First-principles data

crystal  space group  method  splitting of the conduction edge between the spins by G0W0 from HSE06 with spin-orbit coupling [eV]  band gap by G0W0 from HSE06 with spin-orbit coupling [eV]
CdMn2O3  Immm  spin-polarised G₀W₀@HSE06 (with PBE+U's spin-orbit coupling added)  0.00  2.01